Calculated properties

Crystal & Space group & System & Method & Remark & Result \\
\hline
CoAl & Pm-3m, #221 & tensile axis [111], superimposed isotropic tension held at 2 GPa, remaining stresses relaxed, with the hydrostatically expanded crystal as the stress and strain reference & r2SCAN meta-GGA & run without spin, though a magnetic state lies lower at the highest stress & true tensile stress (at 30% tensile strain) 31.8 GPa; true tensile stress (at 32.5% tensile strain) 31.2 GPa \\
Ru & P63/mmc & ordered alloy with Sn on 1 of 16 Ru sites, neutral Ru15Sn cell of symmetry P-6m2, in tension along [0001], other stresses relaxed & RPBE & - & true tensile stress (at 15% tensile strain) 27.4 GPa; true tensile stress (at 17.5% tensile strain) 26.1 GPa \\
W & Im-3m, #229 & periodically ordered alloy containing 1 Hf_W per 16 W lattice sites, W15Hf cell in Pm-3m, no net charge, uniaxial-stress tension in [100], other stress components zero & DFT (PBEsol) & - & true tensile stress (at 15% tensile strain) 29.3 GPa; true tensile stress (at 17.5% tensile strain) 29.0 GPa; true tensile stress (at 20% tensile strain) 26.5 GPa \\
InAs & F-43m, #216 & constant hydrostatic P = 4 GPa, tension ∥ [100], other σij relaxed, σ and ε referenced to the state under P alone & r2SCAN meta-GGA & past the first instability in r2SCAN & true tensile stress (at 22.5% tensile strain) 14.9 GPa; true tensile stress (at 25% tensile strain) 16.1 GPa; true tensile stress (at 27.5% tensile strain) 16.8 GPa; true tensile stress (at 30% tensile strain) 17.2 GPa; true tensile stress (at 32.5% tensile strain) 17.0 GPa; true tensile stress (at 35% tensile strain) 15.8 GPa \\